DFT results

## Tl2CuAuSe4 (No. 82)
r2SCAN+rVV10 results
volume per atom: 26.8 Å^3/atom

## Pd3Ag4Au4 (Immm)
DFT-r2SCAN results
unscreened plasma frequency: 6.49 eV
√⟨v_F²⟩: 9.67 ×10⁵ m/s
ρ_0λ product: 11.7 ×10⁻¹⁶ Ω m²
lowest plasma frequency ω_p: 5.90 eV
highest plasma frequency ω_p in any direction: 7.31 eV
ρλ along the most favorable axis: 8.45 ×10⁻¹⁶ Ω m²

## TaRu6In5 (No. 65)
DFT-r2SCAN results
C44: 109 GPa
C55: 109 GPa
C66: 76.3 GPa

## Cu(C2SO4F3)2·4H2O (No. 2)
r2SCAN+rVV10 results
electron density-of-states effective mass: 8.5 m_0
effective density of states in the conduction band at 300 K: 6.3e+20 cm⁻³
ΔE to next CB (same spin): 2.09 eV
energy distance to the bottom of the conduction band of opposite spin: 2.14 eV
hole effective mass m_p*: 37 m_0
hole density-of-states effective mass: 9.8 m_0